DFT results

monoclinic HfZr2Au6 (C2/m)
functional: r2SCAN meta-GGA
absorption of a small sphere in water (400 to 700 nm): 14 μm²/μm³
absorption of a small sphere in water (700 to 1350 nm): 5.5 μm²/μm³

rhombohedral C (R-3m)
functional: r²SCAN+rVV10
absorption of a small sphere in water (400 to 700 nm): 10 μm²/μm³
absorption of a small sphere in water (700 to 1350 nm): 5.6 μm²/μm³

orthorhombic La2Ir2In (Immm)
functional: r2SCAN meta-GGA
absorption of a small sphere in water (400 to 700 nm): 13 μm²/μm³
absorption of a small sphere in water (700 to 1350 nm): 6.1 μm²/μm³

trigonal Ba3Bi2InO9 (P-3m1)
functional: r2SCAN meta-GGA
absorption of a small sphere in water (400 to 700 nm): 7.3 μm²/μm³
absorption of a small sphere in water (700 to 1350 nm): 17 μm²/μm³

cubic Ta2NbRh (Fm-3m)
functional: r2SCAN meta-GGA
absorption of a small sphere in water (400 to 700 nm): 8.1 μm²/μm³
absorption of a small sphere in water (700 to 1350 nm): 2.8 μm²/μm³

orthorhombic Pt5Au3 (Cmmm)
functional: r2SCAN meta-GGA
absorption of a small sphere in water (400 to 700 nm): 17 μm²/μm³
absorption of a small sphere in water (700 to 1350 nm): 3.0 μm²/μm³

hexagonal Ca5CdPb3 (P63/mcm)
functional: r2SCAN meta-GGA
absorption of a small sphere in water (400 to 700 nm): 20 μm²/μm³
absorption of a small sphere in water (700 to 1350 nm): 6.1 μm²/μm³

hexagonal Ti2Be17 (P63/mmc)
functional: r2SCAN meta-GGA
absorption of a small sphere in water (400 to 700 nm): 16 μm²/μm³
absorption of a small sphere in water (700 to 1350 nm): 5.4 μm²/μm³

YPd2Zn5 (Immm)
functional: r2SCAN meta-GGA
absorption of a small sphere in water (400 to 700 nm): 24 μm²/μm³
absorption of a small sphere in water (700 to 1350 nm): 2.6 μm²/μm³

tetragonal La3AuIn2 (P4/mmm)
functional: r2SCAN meta-GGA
absorption of a small sphere in water (400 to 700 nm): 20 μm²/μm³
absorption of a small sphere in water (700 to 1350 nm): 5.1 μm²/μm³

SrLaPt2Ga2 (P-3m1)
functional: r2SCAN meta-GGA
absorption of a small sphere in water (400 to 700 nm): 28 μm²/μm³
absorption of a small sphere in water (700 to 1350 nm): 7.0 μm²/μm³

orthorhombic Cu11Ga3 (Amm2)
functional: r2SCAN meta-GGA
absorption of a small sphere in water (400 to 700 nm): 28 μm²/μm³
absorption of a small sphere in water (700 to 1350 nm): 1.6 μm²/μm³

monoclinic La3Ga2Al4 (C2/m)
functional: r2SCAN meta-GGA
absorption of a small sphere in water (400 to 700 nm): 15 μm²/μm³
absorption of a small sphere in water (700 to 1350 nm): 5.4 μm²/μm³

tetragonal La2MgZn4In3 (P-4m2)
functional: r2SCAN meta-GGA
absorption of a small sphere in water (400 to 700 nm): 15 μm²/μm³
absorption of a small sphere in water (700 to 1350 nm): 5.6 μm²/μm³

monoclinic MgPdSi (P21/c)
functional: r2SCAN meta-GGA
absorption of a small sphere in water (400 to 700 nm): 17 μm²/μm³
absorption of a small sphere in water (700 to 1350 nm): 5.3 μm²/μm³

tetragonal Mg2Ir5SiB2 (P4/mbm)
functional: r2SCAN meta-GGA
absorption of a small sphere in water (400 to 700 nm): 12 μm²/μm³
absorption of a small sphere in water (700 to 1350 nm): 8.2 μm²/μm³

cubic Ti6IrGa (Pm-3)
functional: r2SCAN meta-GGA
absorption of a small sphere in water (400 to 700 nm): 15 μm²/μm³
absorption of a small sphere in water (700 to 1350 nm): 3.7 μm²/μm³

orthorhombic TaNbNi (Ima2)
functional: r2SCAN meta-GGA
absorption of a small sphere in water (400 to 700 nm): 12 μm²/μm³
absorption of a small sphere in water (700 to 1350 nm): 3.6 μm²/μm³

tetragonal Hf3Rh4Zn (P4/mmm)
functional: r2SCAN meta-GGA
absorption of a small sphere in water (400 to 700 nm): 13 μm²/μm³
absorption of a small sphere in water (700 to 1350 nm): 8.1 μm²/μm³

monoclinic La2Nb3Si4 (P21/c)
functional: r2SCAN meta-GGA
absorption of a small sphere in water (400 to 700 nm): 13 μm²/μm³
absorption of a small sphere in water (700 to 1350 nm): 4.9 μm²/μm³

ScRhIr2B (P4/mmm)
functional: r2SCAN meta-GGA
absorption of a small sphere in water (400 to 700 nm): 8.5 μm²/μm³
absorption of a small sphere in water (700 to 1350 nm): 4.0 μm²/μm³

orthorhombic SmRu2B2 (Fddd)
functional: r2SCAN meta-GGA
absorption of a small sphere in water (400 to 700 nm): 13 μm²/μm³
absorption of a small sphere in water (700 to 1350 nm): 4.7 μm²/μm³

VNi2Al5 (I4/mmm)
functional: r2SCAN meta-GGA
absorption of a small sphere in water (400 to 700 nm): 12 μm²/μm³
absorption of a small sphere in water (700 to 1350 nm): 5.0 μm²/μm³

cubic VCoAs (F-43m)
functional: r2SCAN meta-GGA
absorption of a small sphere in water (400 to 700 nm): 6.9 μm²/μm³
absorption of a small sphere in water (700 to 1350 nm): 3.8 μm²/μm³